Simulation summary

crystal & symmetry & case & method & result \\
\hline
Cr$_x$Mn$_{1-x}$Au$_4$ (x = 0.25) & I4/m, no. 87 & chemically disordered alloy & r2SCAN meta-GGA & avg. NN spacing (Cr–Au) 2.88 Å; avg. NN spacing (Mn–Au) 2.88 Å \\
Hf$_x$Zr$_{1-x}$Se$_2$ (x = 0.741) & P-3m1, no. 164 & chemically disordered alloy & r²SCAN+rVV10 & avg. NN spacing (Hf–Se) 2.67 Å; avg. NN spacing (Zr–Se) 2.69 Å \\
LaTi$_x$Sc$_{1-x}$O$_3$ (x = 0.25) & Pnma, no. 62 & chemically disordered alloy & r²SCAN+U & avg. NN spacing (Ti–O) 2.06 Å; avg. NN spacing (Sc–O) 2.10 Å \\
Ba0.762Ca2.238SnO & Pm-3m & random alloy & r²SCAN+rVV10 & avg. NN spacing (Ba–O) 2.66 Å; avg. NN spacing (Ca–O) 2.44 Å \\
Zr(Se$_{1-x}$O$_x$)$_2$ (x = 0.076) & P-3m1, no. 164 & chemically disordered alloy & r²SCAN+rVV10 & avg. NN spacing (Zr–Se) 2.69 Å; avg. NN spacing (Zr–O) 2.12 Å \\
GdNi$_x$Fe$_{1-x}$O$_3$ (x = 0.25) & Pnma, no. 62 & chemically disordered alloy & r²SCAN+U & avg. NN spacing (Ni–O) 2.00 Å; avg. NN spacing (Fe–O) 2.01 Å \\
Si$_{2.875}$Fe$_{0.125}$N$_4$ & P6$_3$/m, no. 176 & chemically disordered alloy & r2SCAN meta-GGA & avg. NN spacing (Si–N) 1.73 Å; avg. NN spacing (Fe–N) 1.85 Å \\
Nb$_x$W$_{1-x}$S$_2$ (x = 0.5) & R3m, no. 160 & chemically disordered alloy & r²SCAN+rVV10 & avg. NN spacing (Nb–S) 2.46 Å; avg. NN spacing (W–S) 2.41 Å \\
TiAlO₃ & P-1, No. 2 & chemically disordered alloy & r²SCAN+U & avg. NN spacing (Ti–O) 2.05 Å; avg. NN spacing (Al–O) 1.95 Å \\
CdSn0.25Si0.75As2 & I-42d & random alloy & r²SCAN+rVV10 & avg. NN spacing (Sn–As) 2.59 Å; avg. NN spacing (Si–As) 2.37 Å \\
Zn0.25Mn0.75S & F-43m & random alloy & r2SCAN meta-GGA & avg. NN spacing (Zn–S) 2.35 Å; avg. NN spacing (Mn–S) 2.40 Å \\
WTeSe & P6$_3$/mmc, no. 194 & chemically disordered alloy & r²SCAN+rVV10 & avg. NN spacing (W–Te) 2.72 Å; avg. NN spacing (W–Se) 2.54 Å \\
Cu$_2$Hg$_{0.5}$Fe$_{0.5}$SiS$_4$ & Pmn2$_1$, no. 31 & chemically disordered alloy & r2SCAN meta-GGA & avg. NN spacing (Hg–S) 2.56 Å; avg. NN spacing (Fe–S) 2.35 Å \\
GdYBiO$_2$ & I4/mmm, no. 139 & chemically disordered alloy & r2SCAN meta-GGA & avg. NN spacing (Gd–O) 2.26 Å; avg. NN spacing (Y–O) 2.23 Å \\
Cr$_x$Zr$_{1-x}$N (x = 0.25) & Fm-3m, no. 225 & chemically disordered alloy & r2SCAN meta-GGA & avg. NN spacing (Cr–N) 2.20 Å; avg. NN spacing (Zr–N) 2.27 Å \\
AgIn$_x$Ga$_{1-x}$Te$_2$ (x = 0.75) & I-42d, no. 122 & chemically disordered alloy & r²SCAN+rVV10 & avg. NN spacing (In–Te) 2.80 Å; avg. NN spacing (Ga–Te) 2.64 Å \\
Y$_2$O$_{2.938}$Se$_{0.062}$ & Ia-3, no. 206 & chemically disordered alloy & r2SCAN meta-GGA & avg. NN spacing (Y–O) 2.29 Å; avg. NN spacing (Y–Se) 2.67 Å \\
Lu$_x$Bi$_{1-x}$VO$_4$ (x = 0.35) & I4$_1$/a, no. 88 & chemically disordered alloy & r2SCAN meta-GGA & avg. NN spacing (Lu–O) 2.34 Å; avg. NN spacing (Bi–O) 2.44 Å \\
MgSi$_x$Ge$_{1-x}$N$_2$ (x = 0.375) & Pna2$_1$, no. 33 & chemically disordered alloy & r2SCAN meta-GGA & avg. NN spacing (Si–N) 1.76 Å; avg. NN spacing (Ge–N) 1.86 Å \\
V$_{1-x}$Cr$_x$ (x = 0.25) & Im-3m, no. 229 & chemically disordered alloy & r2SCAN meta-GGA & average V–V nearest-neighbor distance 2.57 Å; avg. NN spacing (V–Cr) 2.55 Å; average Cr–Cr nearest-neighbor distance 2.53 Å \\
ZnSn$_x$Ge$_{1-x}$P$_2$ (x = 0.5) & I-42d, no. 122 & chemically disordered alloy & r2SCAN meta-GGA & avg. NN spacing (Sn–P) 2.50 Å; avg. NN spacing (Ge–P) 2.35 Å \\
ScS$_{1-x}$P$_x$ (x = 0.767) & Fm-3m, no. 225 & chemically disordered alloy & r2SCAN meta-GGA & avg. NN spacing (Sc–S) 2.68 Å; avg. NN spacing (Sc–P) 2.64 Å \\
Al0.5Ti0.5B2 & P6/mmm & random alloy & r2SCAN meta-GGA & avg. NN spacing (Al–B) 2.38 Å; avg. NN spacing (Ti–B) 2.38 Å \\
La3Ir0.5Ta0.5O7 & Cmcm & random alloy & r2SCAN meta-GGA & avg. NN spacing (Ir–O) 1.98 Å; avg. NN spacing (Ta–O) 2.00 Å \\
Sc$_x$V$_{1-x}$Ni$_2$Sn (x = 0.25) & Fm-3m, no. 225 & chemically disordered alloy & r2SCAN meta-GGA & avg. NN spacing (Sc–Ni) 2.75 Å; avg. NN spacing (V–Ni) 2.60 Å \\
Gd$_x$Ho$_{1-x}$TaO$_4$ (x = 0.75) & P2/c, no. 13 & chemically disordered alloy & r2SCAN meta-GGA & avg. NN spacing (Gd–O) 2.40 Å; avg. NN spacing (Ho–O) 2.37 Å \\
Nb$_x$Tb$_{1-x}$B$_2$ (x = 0.75) & P6/mmm, no. 191 & chemically disordered alloy & r2SCAN meta-GGA & avg. NN spacing (Nb–B) 2.50 Å; avg. NN spacing (Tb–B) 2.54 Å \\
BiSb3Te3 & R-3m & random alloy & r²SCAN+rVV10 & average Bi–Bi nearest-neighbor distance 3.06 Å; avg. NN spacing (Bi–Sb) 2.99 Å; avg. NN spacing (Bi–Te) 3.14 Å; average Sb–Sb nearest-neighbor distance 2.91 Å; avg. NN spacing (Sb–Te) 3.09 Å \\
Cu$_2$Zn$_{0.25}$Mn$_{0.75}$SiS$_4$ & Pmn2$_1$, no. 31 & chemically disordered alloy & r2SCAN meta-GGA & avg. NN spacing (Zn–S) 2.36 Å; avg. NN spacing (Mn–S) 2.42 Å \\
Bi1.75Ir0.25Te3 & R-3m & random alloy & r²SCAN+rVV10 & avg. NN spacing (Bi–Te) 3.16 Å; avg. NN spacing (Ir–Te) 2.71 Å \\
MgSi$_x$Ge$_{1-x}$N$_2$ (x = 0.75) & Pna2$_1$, no. 33 & chemically disordered alloy & r2SCAN meta-GGA & avg. NN spacing (Si–N) 1.75 Å; avg. NN spacing (Ge–N) 1.85 Å \\
GdTi$_x$Fe$_{1-x}$O$_3$ (x = 0.25) & Pnma, no. 62 & chemically disordered alloy & r²SCAN+U & avg. NN spacing (Ti–O) 1.97 Å; avg. NN spacing (Fe–O) 2.06 Å \\